Simulation summary

DFT (LDA) predicts that Ba2SnPbO6 [C2/m, No. 12] has a formation energy of -2.42 eV atom⁻¹. DFT (r2SCAN) gives Cd3ZnS4 [R3m] a theoretical direct band gap of 1.634 eV. DFT-PBEsol predicts that Ag5BrI4 [I4/mmm] has a bulk modulus B_0 of 48 GPa. MS-PBEl predicts that CaMgSb [I4/mmm, No. 139] has a formation energy of -0.73 eV atom⁻¹. hybrid DFT (HSE06) gives ZnBAlS4 [I-4, No. 82] a theoretical bandgap energy of 4.08 eV. DFT-PBEsol gives Pd4AuIn [C2/m, No. 12] an elastic Debye temperature θ_D of 265.8 K. HSEsol gives Co7In [Fm-3m, No. 225] a net magnetic moment μ of 1.52 μB/atom. TASK gives Cs4AuHCl2 [P2/m, No. 10] a theoretical direct band gap of 4.168 eV. SevenNet-l3i5 (machine-learned potential) gives CaMgHgF6 [Imm2, No. 44] a lowest zone-center optical phonon frequency (negative if imaginary) of -60.11 cm-1. DFT (LDA) gives CSbO3 [R-3m, No. 166] a cell volume per atom of 12.1 Å3/atom. hybrid DFT (HSE06) predicts that anti-CdI2-type dititanium oxide [P-3m1, No. 164] (under uniaxial strain of +1% in the [1-100] direction) has an electronic density of states near the Fermi level (within about 0.2 eV) of 0.246 states/eV per atom, a mean magnitude of the group velocity on the Fermi surface of 5.355 10⁵ m/s, a strain-induced change in total energy of 1.122 meV atom⁻¹ and a uniaxial stress (tension positive) of 3.056 GPa. sX-LDA gives SnSi2Ge3 [Imm2, No. 44] a theoretical direct band gap of 0.730 eV. PBEsol+DMFT predicts that NbCoMo4 [Cmmm, No. 65] (using the NbWMo4 cell parameters) has a theoretical bandgap energy of 0.00 eV. DFT (r2SCAN) gives Ta2W3Ti2 [R-3m, No. 166] a cell volume per atom of 16.5 Å3/atom. PET-MAD-S 1.6 (machine-learned potential) gives Ga4N3As [P3m1] (-1.5% uniaxial strain along [1-100]) (remark: without LO-TO splitting) a highest optical phonon frequency at Γ of 661 cm-1. SevenNet-0+D3(BJ) (machine-learned potential) gives magnesium silicide [Fm-3m, No. 225] (under biaxial strain of -1% in the (111) plane) a lowest zone-center optical phonon frequency (negative if imaginary) of 225.2 cm-1. r2SCAN+D3(BJ) predicts that Ti2Sn3S10 [P-3m1, No. 164] (using the Hf2Sn3S10 cell parameters) has a theoretical bandgap energy of 0.72 eV. DFT-PBEsol predicts that Sc2NiAl [P4/mmm] has a bulk modulus B_0 of 95 GPa. vdW-DF3-opt1 predicts that Sr2ScSbO6 [Fm-3m, No. 225] has an electron effective mass m* of 0.58 m_e. DFT (r2SCAN) predicts that WRhPt [Imm2] has a ρ(300 K) of 12.0 micro-ohm cm. DFT (LDA) predicts that beryllium selenide [P4/nmm, No. 129] (under uniaxial strain of -1% in the [100] direction) has a strain-induced change in total energy of 0.797 meV atom⁻¹ and a uniaxial stress (tension positive) of -1.358 GPa. HISS+SOC predicts that LaScSe2 [P4/mmm, No. 123] (using the YScSe2 cell parameters) has a theoretical bandgap energy of 0.00 eV. r2SCANh gives Mg4TaNbN6 [Cm] (+1.6% biaxial strain in the (100) plane) a theoretical direct band gap of 4.038 eV. DFT (r2SCAN) predicts that Ba2AgAu4As3 [P-4m2, No. 115] (using the Ba2AgAu4Sb3 cell parameters) has a lowest zone-center optical phonon frequency (negative if imaginary) of -36.97 cm-1. vdW-DF3-opt2 gives wurtzite boron phosphide (+1.6% strain along [11-20], no Poisson relaxation) a strain-induced change in total energy of 3.637 meV atom⁻¹ and a uniaxial stress (tension positive) of 6.184 GPa. hybrid DFT (HSE06) gives zinc-blende aluminum phosphide [F-43m, No. 216] (ε_biax = +1% in the (110) plane, all other strains zero) a theoretical bandgap energy of 2.31 eV. Experimentally, unstrained AlP (F-43m) has a band gap of 2.43 eV. DFT-PBEsol gives GaAlB2N4 [R3m] (+1% biaxial strain in the (0001) plane, other dimensions held) a strain-induced change in total energy of 2.852 meV atom⁻¹ and an average of the two in-plane principal stresses (tension taken as positive) of 5.653 GPa. DFT-PBEsol gives InNbF6 [Fm-3m, No. 225] a hole effective mass (harmonic mean over directions) of 1.016 m_e, an isotropic shear modulus μ (Hill approximation) of 3.34 GPa, a Hill Young's modulus E_H of 9.35 GPa, a c11 of 34.27 GPa and a c12 of 6.59 GPa. DFT-PBEsol predicts that CdHg2Zn2Te5 [Imm2] (remark: without LO-TO splitting) has a highest optical phonon frequency at Γ of 178 cm-1. DFT-PBEsol predicts that Sc6B2InSn [Fm-3m, No. 225] has a density of 4.422 g/cc, an average distance from each atom to its closest neighbor of 2.501 Å, a unit-cell edge length a of 9.238 Å, a mean separation ⟨d⟩ between tin and its 12 closest neighbors of 3.266 Å and a mean separation ⟨d⟩ between indium and its 12 closest neighbors of 3.266 Å. DFT (LDA) predicts that NbSi [Pnma, No. 62] (remark: doubtful: it includes the strain energy of another functional's geometry) has an energy difference ΔE with respect to the Cmcm phase of 16.03 meV atom⁻¹. r2SCAN-L predicts that HfTaC2 [R-3m, No. 166] has a cell volume per atom of 11.8 Å3/atom.